Simulation summary

According to r2SCAN meta-GGA, TiPd2Cu (#139) has an average volume per atom of 14.1 Å³ per atom. At the r²SCAN+rVV10 level, RbAg2TaBr8 (#2) shows a zz component of the Ta electric-field-gradient tensor in its principal axis system of 9.73 ×10²¹ V/m², a quadrupole asymmetry parameter for tantalum of 0.55, a magnitude of C_Q(Ta) of 746 MHz and a highest Ta NQR frequency of 155 MHz. According to r2SCAN meta-GGA, SnGe4Se5 (C2/m) has a reflectivity for light of wavelength 450 nm of 69 %, a reflectivity for light of wavelength 550 nm of 72 %, a reflectivity for light of wavelength 633 nm of 66 % and a reflectivity for light of wavelength 650 nm of 65 %. At the r2SCAN meta-GGA level, Cu6AuAl (P-6m2) shows a plasma energy of 6.70 eV, an RMS Fermi velocity of 9.06 ×10⁵ m/s, a ρλ of 10.3 ×10⁻¹⁶ Ω m², a plasma frequency along the direction where it is lowest of 6.20 eV, a highest plasma frequency ω_p in any direction of 7.59 eV and a resistivity scaling figure of merit ρλ for the best axis of 8.25 ×10⁻¹⁶ Ω m².